DFT (PBEsol) gives MoAs2 [Cmc21, #36] a formation energy of -0.3 eV per atom.

DFT (r2SCAN) gives Zr6SnPb [P-3m1] (2 + 2 superlattice) a formation energy of -0.3 eV per atom.

hybrid DFT (HSE06) predicts that ZnGePSb [Cc, #9] has a formation energy of -0.1 eV per atom.

WC predicts that ordered NaSr0.5Ca0.5Sb [P-4m2, #115] (1:1 superlattice) has a formation energy of -0.8 eV per atom.

DFT (r2SCAN) predicts that ordered Ag2PbSe1.5S1.5 [Cm, #8] (1:1 superlattice) has a formation energy of -0.2 eV per atom.

DFT (PBEsol) predicts that Fe2CoNi2Ir7 [Cmmm, #65] (1:1 superlattice) has a formation energy of 0.0 eV per atom.

hybrid DFT (HSE06) gives HfTi2AlN [Cmcm, #63] a formation energy of -1.1 eV per atom.

hybrid DFT (HSE06) gives Y3GaN [Pm-3m, #221] (remark: doubtful: it includes the strain energy of another functional's geometry) a formation energy of -1.1 eV per atom.

SevenNet-0 (machine-learned potential) predicts that Fe3Ir [P63/mmc, #194] has a formation energy of -0.1 eV per atom.

SCAN gives ordered CoZnSn0.5Ge0.5 [Amm2, #38] (1:1 superlattice) (remark: doubtful: it includes the strain energy of another functional's geometry) a formation energy of 0.0 eV per atom.

DFT (r2SCAN) predicts that Pb5SnS6 [P4/mmm, #123] has a formation energy of -0.6 eV per atom.

DFT (PBEsol) predicts that ordered Ba0.5Sr0.5NiZnSi2 [C222, #21] has a formation energy of -0.4 eV per atom.